Calculated properties

Task: estimate the r²SCAN result for a Zn atom (neighbours O at 1.87, 1.92, 2.08 and 2.44 Å; nearest metal Ga at 3.10 Å; 2.49 Å from the defect) at an O vacancy (charge +2; the missing O was bonded to 1 In, 2 Ga and 1 Zn; nearest metals Ga at 2.4 Å, Zn at 2.5 Å, In at 2.5 Å, Ga at 2.8 Å and Ga at 3.6 Å) in amorphous multicomponent oxide with In, Ga and Zn cations in a mole ratio of 1:2:1 (remark: not checked against measurements; a learned potential made the glass; without the cell's charged background, about 0.2 eV higher per unit of positive charge; with the core hole its sign may differ).
Answer: initial-state chemical shift of the Zn 1s binding energy from its mean in the defect-free film 0.75 eV and initial-state zinc 1s core-electron binding energy minus that of the same atom without the defect 0.87 eV

Task: estimate the r²SCAN+rVV10 result for one Rh atom on free-standing monolayer h-BN with a single B vacancy, at 4% biaxial tension (at the transition state for passing through).
Answer: absolute out-of-plane displacement from the sheet mid-plane 0.00 angstrom, atoms-in-molecules (AIM) charge on Rh 0.84 e, Hirshfeld atomic spin moment, Rh 0.00 μB, total magnetic moment 0 μB, nearest-neighbour Rh–N distance 1.83 angstrom and sheet deformation energy 0.33 eV

Q: What does binary-encounter-Bethe (BEB) theory on Hartree-Fock orbitals with an ωB97M-V threshold give for gaseous GaMe3(OMe2) (name: (dimethyl ether)trimethylgallium) (remark: not checked against measurements)?
A: The rate coefficient for ionization by electron impact (Maxwell–Boltzmann distribution, k_BT_e = 2 eV) is 5.5e-16 m³/s, the rate coefficient for ionization by electron impact (Maxwell–Boltzmann distribution, k_BT_e = 3 eV) is 4e-15 m³/s, the rate coefficient for ionization by electron impact (Maxwell–Boltzmann distribution, k_BT_e = 5 eV) is 2.5e-14 m³/s and the rate coefficient for ionization by electron impact (Maxwell–Boltzmann distribution, k_BT_e = 10 eV) is 1.3e-13 m³/s.

Q: What does r²SCAN with semicore states give for a Ga atom (bonded to 4 O at 1.80 to 1.90 Å) (the higher in coupling of 2 such) in amorphous InGaZnO4 generated with a cooling rate of 270 K/ps (defect-free, quenched sample 7) (remark: such values missed their lab check; a learned potential made the glass)?
A: The gallium-71 quadrupolar coupling C_Q is -18.4 MHz.

Q: What does r²SCAN give for interstitial H in amorphous Ga-Zn-O with an Ga/Zn atomic ratio of 2/1 (168-atom sample no. 8) (remark: a learned potential made the glass; not checked against measurements; the RPA puts such levels lower in energy)?
A: The (+1/-1) transition level below the conduction band minimum (most stable site for each charge state, hydride only for charge -1) is -0.31 eV and the (+1/-1) charge transition level below the conduction band minimum, between the most stable site of each charge state is -0.25 eV.

Q: What does HSE06 on r²SCAN geometries give for an In atom (neighbours O at 2.11, 2.12, 2.13 and 2.23 Å; nearest metal Ga at 3.09 Å; 1.96 Å from the defect) with the most spin in its sphere at an O vacancy (charge +1; the missing O was bonded to 1 In, 2 Ga and 1 Zn; nearest metals In at 2.0 Å, Ga at 2.0 Å, Zn at 2.5 Å, Ga at 2.5 Å and Ga at 3.5 Å) in amorphous In-Ga-Zn oxide (In:Ga:Zn = 3:2:1) (remark: not checked against measurements; a learned potential made the glass; this method's Ga and In couplings were 30 to 70% too small in two measured radicals; the isotropic part lacks core polarization; this form is never the stable one in HSE06)?
A: The isotropic ¹¹⁵In HFCC is 1774 MHz, the A_min(¹¹⁵In) (hyperfine principal value of smallest magnitude) is 1689 MHz, the ¹¹⁵In hyperfine coupling tensor principal component (intermediate in magnitude) is 1691 MHz and the principal ¹¹⁵In hyperfine coupling constant of greatest magnitude is 1943 MHz.

Q: What does rev-vdW-DF2 give for ZnEt2 adsorbed on bare Co(0001) (coverage 0.68 per nm², reacted: split into ZnC2H5 (on Co) and C2H5 (on Co), 1 Zn-C bond opened) (remark: the same calculation in r2SCAN+rVV10 missed its lab check; other products may be lower)?
A: The ΔE_ads, reactive, from the gas phase (exothermic < 0) is -1.95 eV.

Task: estimate the HSE06 on r²SCAN geometries result for an O atom (bonded to 2 In and 1 Ga at 1.88 to 2.16 Å) in a-InGaO (In:Ga = 1:1) (defect-free, quenched sample 2) (remark: such values missed their lab check; a learned potential made the glass).
Answer: electric quadrupole coupling constant C_Q of the O-17 nucleus 4.18 MHz

Q: What does r²SCAN+rVV10 give for a 5-atom Mo cluster on monolayer h-BN (unreacted with the surface) (remark: this method missed its lab check)?
A: The energy of the heaped or upright form less the flat-lying form is -1.15 eV.

Q: What does ωB97M-V//ωB97X-D3(BJ) give for the gas-phase dissociation SiF3(acac)⁻ → SiF3⁻ + acac (acac: acetylacetonato) (remark: not checked against measurements)?
A: The dissociation energy at 0 K is 3.46 eV.

Task: estimate the ωB97M-V//r²SCAN+rVV10 result for the reaction O-[C4H12NSi]* + Hf(MeCp)2Me2 → O-Hf(MeCp)2Me* + [C4H12NSi]Me (Hf(MeCp)2Me2 = dimethylbis(methylcyclopentadienyl)hafnium) at a full inhibitor layer of bis(dimethylamino)dimethylsilane (bound by SiMe2(NMe2)2 + H* → SiC4H12N* + C2H7N; 1.7 per nm²), less one molecule per cell, on amorphous HfO2 with 6.7 OH per nm² (1.19 nm² cell) (remark: not checked against measurements; an unconfirmed saddle; one patch of a glass that a learned potential made; other bonds change too).
Answer: ETS − E(separated reactants) 1.49 eV and transition-state energy relative to the adsorbed state 2.93 eV

Q: What does r²SCAN give for a Zn atom (bonded to 3 O and 1 H; to 4 O without the defect; 1.94 Å from the defect) at an O vacancy holding two H (charge 0; as two H on metals; the missing O was bonded to 3 In and 1 Zn; nearest metals In at 2.0 Å, In at 2.2 Å, In at 2.3 Å, Zn at 3.1 Å and Ga at 3.6 Å) in amorphous multicomponent oxide with In, Ga and Zn cations in a mole ratio of 2:1:1 (remark: such values missed their lab check; a learned potential made the glass; the sign means little, as η is near 1)?
A: The C_Q(⁶⁷Zn) is -42.7 MHz and the quadrupolar asymmetry parameter ηQ is 0.91.

Task: estimate the HSE06-D3(BJ)//r²SCAN+rVV10 result for the reaction Ru(tmm)(CO)3 → C7H5O3Ru* + H* (by C-H scission, and then H2O leaves to the gas; Ru(tmm)(CO)3 = tricarbonyl(trimethylenemethane)ruthenium) at a full inhibitor layer of acetylacetone (enol) (bound by Hacac + OH* → C5H7O2* + H2O; 2.8 per nm²) on wurtzite CoO(0001) with 5.7 bridging OH per nm² (a model of cobalt's native oxide) (1.40 nm² cell) (remark: not checked against measurements).
Answer: ETS − E(separated reactants) 1.63 eV, transition-state energy relative to the adsorbed state 2.15 eV, ETS(inhibited) − ETS(uninhibited), each at its best site 1.36 eV, energy of the adsorbed products relative to the separated reactants 1.57 eV and net reaction energy with reactants and products at infinite separation 2.78 eV

Task: estimate the ωB97M-V//ωB97X-D3(BJ) result for gaseous SiMe3(SMe) (name: (methanethiolato)trimethylsilane).
Answer: S 3p character of the vertically ionized orbital 84 %, C 2p character of the vertically ionized orbital 8 %, H 1s character of the vertically ionized orbital 5 % and root-mean-square radius of the orbital emptied on vertical ionisation 1.6 angstrom

Task: estimate the r²SCAN on HSE06 geometries result for P on Al's site in alpha-Al2O3 (R-3c) (charge -1, spin 1/2, about C3 symmetry, nucleus: Al with 6 O at 1.85 to 1.99 Å, 4.62 Å from the atom with the most spin, mean of 3 alike) (remark: the isotropic part lacks core polarization).
Answer: a_iso(²⁷Al) 2.47 MHz and axial hyperfine coupling constant b of ²⁷Al with A∥ = a + 2b 0.38 MHz

Task: estimate the PBEsol + Landauer transport result for the asymmetric 64° grain boundary (-2 1 -15)/(6 -3 5) in D022 Al3Ti (remark: the same calculation in r2SCAN missed its lab check on pure metals' clean boundaries; a form of nearly equal energy has another resistance).
Answer: AR 2.87 fΩ m², mean electron reflectance with the (-2 1 -15) grain as the incident side 58.9 %, mean electron reflectance with the (6 -3 5) grain as the incident side 60.3 % and G/A (Landauer) 0.2076 ×10¹⁵ S/m²

Task: estimate the HSE06 result for a vacancy of Pt beside a vacancy of Se in free-standing monolayer 1T-PtSe2 (remark: depends on the cell's size; not checked against measurements).
Answer: binding energy Eb (> 0 is attractive) for neutral pair from neutral constituents 1.18 eV

Q: What does HSE06 on r²SCAN geometries give for a Ga atom (neighbours O at 1.85, 1.86 and 1.88 Å; nearest metal Zn at 2.87 Å; 1.78 Å from the defect) with the most spin in its sphere at an O vacancy (charge +1; the missing O was bonded to 1 In, 1 Ga and 2 Zn; nearest metals Ga at 1.8 Å, Zn at 2.0 Å, In at 2.5 Å, Zn at 2.6 Å and Ga at 3.2 Å) in amorphous multicomponent oxide with In, Ga and Zn cations in a mole ratio of 1:1:4 (remark: a learned potential made the glass; this form is never the stable one in HSE06)?
A: The s-projected atomic spin population (PAW sphere) is 0.082 electrons, the p-projected spin density integrated over the atomic PAW sphere is 0.099 electrons and the on-site d spin population (PAW sphere) is 0.010 electrons.

Task: estimate the r²SCAN-D4//ωB97X-D3(BJ) result for the gas-phase ion-pair formation e⁻ + SiCl3(OtBu) → SiCl3⁻ + OtBu⁺ (rearranged) + e⁻ (remark: not checked against measurements).
Answer: minimum energy thermochemically required for the reaction at 0 K 7.99 eV

Q: What does r²SCAN+rVV10 give for Mo(C6H6)2 on 2×1-reconstructed Si0.5Ge0.5(100) with both atoms of each dimer capped by one H (coverage 0.82 per nm², intact) (remark: the gap nearly closes, so it's sensitive to the cell and method; one random arrangement of the alloy)?
A: The Bader net charge on the adsorbed molecule or its fragments is 0.05 e and the vacuum level shift ΔE_vac due to adsorption is -0.45 eV.

Task: estimate the RPBE-D3//r²SCAN+rVV10 result for O2 on the fluorinated β-Ga2O3(010) surface carrying 2.9 terminal and 8.7 bridging F atoms per nm² (coverage 0.73 per nm², intact) (remark: not checked against measurements; the surface is metastable, as it has a lower form).
Answer: electronic adsorption energy ΔE_ads, exothermic negative -0.11 eV

Task: estimate the r²SCAN result for the O-site F dopant in amorphous InGaZnO (In/Ga/Zn = 5/1/3) (at an O site originally bonded to Ga at 1.85 Å, Zn at 1.94 Å, Zn at 1.95 Å, Fermi level at the conduction band minimum, against ½F2 and ½O2) (remark: a learned potential made the glass; not checked against measurements; one site in one model).
Answer: formation energy in charge state +1 -0.71 eV

Task: estimate the r²SCAN+rVV10//rev-vdW-DF2 result for the reaction W((CH3)3CN)2(N(CH3)2)2(g) + 2 SiHCl3(g) + 3 H2(g) → WSi2(s) + 2 CH3C(CH2)CH3(g) + 2 CH3NCH2(g) + 6 HCl(g) + 2 NH3(g) (remark: this method missed its lab check, putting depositions too far uphill).
Answer: ΔE_rxn (electronic) 6.50 eV, ΔrG at 200 °C, pi = 1 bar for every gas 1.88 eV, ΔrG at 300 °C, pi = 1 bar for every gas 0.95 eV and ΔrG at 400 °C, pi = 1 bar for every gas 0.04 eV

Q: What does rev-vdW-DF2//r²SCAN+rVV10 give for PCl3 adsorbed on Si(100)-(2×1), with one OH and one H on each dimer, and every OH on the same side of the row (coverage 0.85 per nm², intact) (remark: not checked against measurements; at best metastable, as a reacted form is lower in r2SCAN+rVV10)?
A: The electronic adsorption energy ΔE_ads, exothermic negative is -0.44 eV.